Computed values

crystal	space group	case	theory	remark	work function [eV]
Mg5Zn4Al4	I4/m	(101) surface, 7.6 Å film	DFT-HSE06	-	3.88
hexagonal Au<sub>5</sub>Cu(10-10) slab	P-62m, #189	slab thickness = 8.5 Å	r2SCAN+SOC	-	5.04
tetragonal MgLaIrGe<sub>2</sub>(100) slab	I-4m2, #119	slab thickness = 8.3 Å	optB86b-vdW	-	3.59
RuAl<sub>8</sub>	-	(100) thin film, around 13 Å thick, {110} surface in the parent cubic setting, substitutional Ti on the outermost Al sites	DFT-r2SCAN	doubtful	3.66
tetragonal Zr<sub>2</sub>Sn(100) slab	I4/mmm, #139	slab thickness = 9.3 Å	WC	-	3.39
tetragonal Pd<sub>4</sub>Te(110) slab	P-42<sub>1</sub>c, #114	slab thickness = 3.8 Å	HISS	-	5.03
AuBi	-	(110) thin film, roughly 10 angstroms thick	DFT-r2SCAN	-	4.55
Mg2ScSn3	-	(100) film, about 9 Å thick ({110} on the underlying tetragonal axes)	DFT-HSE06	-	3.90
trigonal CuSnSb(11-20) slab	P3m1, #156	slab thickness = 10.1 Å	mTASK	-	4.25
hexagonal La<sub>2</sub>NiCuGe<sub>2</sub>(11-20) slab	P-6m2, #187	slab thickness = 6.2 Å	HISS+SOC	-	3.53
hexagonal Nb<sub>2</sub>CoAl<sub>3</sub>(10-10) slab	P6<sub>3</sub>/mmc, #194	slab thickness = 8.9 Å	DFT-PBEsol	-	4.02
TaNi<sub>2</sub>P<sub>2</sub>	-	(11-20) thin film, thickness: approx. 15 Å, indexing: ordered cell, substitution: Ru for outermost Ni	DFT-HSE06	-	4.66
orthorhombic CoNi<sub>2</sub>(001) slab	Immm, #71	slab thickness = 14.7 Å	DFT-r2SCAN	-	4.52
tetragonal ZrV<sub>2</sub>B<sub>2</sub>(100) slab	I4/mmm, #139	slab thickness = 5.1 Å	mBEEF	doubtful	3.99
tetragonal LaScTiIr<sub>2</sub>(100) slab	I-4m2, #119	slab thickness = 6.4 Å	DFT-PBEsol	-	3.60
tetragonal Ti<sub>2</sub>Ru<sub>3</sub>Ni<sub>2</sub>Al<sub>3</sub>(110) slab	P4mm, #99	slab thickness = 8.5 Å	DFT-PBEsol	-	4.72
orthorhombic lanthanum ytterbium oxide(100) slab	Pnma, #62	slab thickness = 9.0 Å	DFT-HSE06	-	5.07
orthorhombic CaY<sub>2</sub>Te<sub>3</sub>(010) slab	Immm, #71	slab thickness = 9.2 Å	DFT-PBEsol	-	2.86
rhombohedral ScZr<sub>3</sub>Ru<sub>4</sub>(10-10) slab	R-3m, #166	slab thickness = 3.9 Å	DFT-HSE06	-	3.43
TiIrPt	P63/mmc	(10-10) surface, 11.3 Å film	HSE03+SOC	-	3.83
orthorhombic LaZrCu(100) slab	Cmcm, #63	slab thickness = 10.1 Å	DFT-r2SCAN	-	3.26
HfNb2VC4	I4/mmm	(100) surface, 8.9 Å film	optPBE-vdW	-	3.85
cubic MgZrIrAl(110) slab	F-43m, #216	slab thickness = 9.0 Å	DFT (LDA)	-	3.81
Cu6Zn5Ge	P2/m	(001) surface, 6.4 Å film	vdW-DF3-opt1	-	4.94
tetragonal SrIr<sub>4</sub>Ga<sub>2</sub>Ge<sub>4</sub>(001) slab	I-42m, #121	slab thickness = 4.5 Å	DFT (LDA)	-	4.93
HfTi<sub>2</sub>Sb	-	(001) thin film, thickness: approx. 8 Å, indexing: ordered cell, substitution: Ta for outermost Ti	HISS	-	4.44
BaAg2Sn2	I4/mmm	(100) surface, 7.2 Å film	DFT-HSE06	-	3.73
Mg<sub>2</sub>Zn<sub>3</sub>Al<sub>2</sub>	-	(010) thin film, thickness: approx. 10 Å, indexing: ordered cell, substitution: Cd for outermost Mg	DFT-HSE06	-	4.36
tetragonal CaMg<sub>5</sub>La<sub>4</sub>(110) slab	P4/mmm, #123	slab thickness = 11.1 Å	DFT-HSE06	-	3.08
monoclinic Ga<sub>2</sub>PSb(010) slab	C2/m, #12	slab thickness = 3.7 Å	DFT (LDA)	-	5.05
MnNi<sub>3</sub>Ga	-	(110) thin film, thickness: approx. 8 Å, indexing: ordered cell, substitution: Au for outermost Ni	DFT (LDA)	-	4.94
Ti5Zn4Al	P4/mmm	(110) surface, 4.0 Å film	DFT-r2SCAN	-	3.91